{"formula": "free-standing α-Al2O3(11-20) slab (corundum, R-3c) with 6 cation layers", "case": "reference cell for hkl: 4.8 × 4.8 × 13.0 Å, adsorbate loading per face: 2 H2O per 36 Å²", "xc": "r²SCAN+rVV10", "remark": "not checked against measurements", "mean cation–OH bond distance for 2-fold coordinated OH at the surface [Å]": 1.86, "average Bader charge on surface OH groups coordinated to 2 metal atoms [e]": -0.85, "mean cation–OH bond distance for 3-fold coordinated OH at the surface [Å]": 1.97, "average Bader charge on surface OH groups coordinated to 3 metal atoms [e]": -0.88}
{"formula": "free-standing (111) slab of polar orthorhombic (Pca21) HfO2 with 5 cation layers", "case": "polar axis along c, 4 H2O adsorbed on each surface and 1 H⁺ transferred from the positive to the negative surface per 45 Å² cell", "xc": "r²SCAN+rVV10", "remark": "not checked against measurements", "average M–OH distance for OH bridging 2 metal centers on the P+ side [Å]": 2.17, "mean q_Bader of OH bound to 2 cations (P+ surface) [e]": -0.69, "avg. H2O–cation bond length (H2O bound to 1 cation, positive polar face) [Å]": 2.28, "avg. Bader partial charge of H2O (bound to 1 cation, positive polar surface) [e]": -0.01}
{"formula": "free-standing (111) slab of polar orthorhombic (Pca21) ZrO2 with 5 cation layers", "case": "c as polar axis, positive polar surface decorated with Cl⁻ and negative one with H⁺, areal density 1 per 46 Å² each", "xc": "r²SCAN+rVV10", "remark": "not checked against measurements", "d_avg(OH–cation) for 2-fold coordination at the negative polar surface [Å]": 2.22, "mean Bader charge of μ_2-OH on the face at the negative end of the polarization [e]": -0.71}
{"formula": "free-standing (001) slab of polar orthorhombic (Pca21) Hf0.5Zr0.5O2 with 6 cation layers", "case": "polar axis c, Hf and Zr in alternate planes, at +3% biaxial strain, with 1 × (OH⁻ added on the positive face and H⁺ added on the negative face) per 28 Å² cell", "xc": "r²SCAN+rVV10", "remark": "not checked against measurements", "d_avg(OH–cation) for 2-fold coordination at the negative polar surface [Å]": 2.21, "mean Bader charge of μ_2-OH on the face at the negative end of the polarization [e]": -0.69}
{"formula": "unsupported (100) slab of rutile TiO2 (space group P42/mnm) containing 6 cation layers", "case": "2×2 surface unit cell, area 54 Å², H2O adsorbed on both sides, 8 on each", "xc": "r²SCAN+rVV10", "remark": "not checked against measurements", "mean cation–OH bond distance for 2-fold coordinated OH at the surface [Å]": 2.01, "average Bader charge on surface OH groups coordinated to 2 metal atoms [e]": -0.62, "⟨q_Bader⟩ of surface H2O not bound to cations [e]": 0.01, "average bond length of surface H2O bonded to 1 metal atom [Å]": 2.15, "average Bader charge per surface H2O with 1 cation neighbor [e]": 0.02}